formula	symmetry	case	functional	mean atomic volume [Å3/atom]
Hf3B2N	P-3m1	-1.2% uniaxial strain along [0001]	HSE06	13.1
RbNbH6	Pmmm	at 2.5 GPa	optB88-vdW	10.9
RuCuAl3	I4mm	-	PBEsol	13.5
In3PAs2	I-4m2	-	r2SCAN	27.6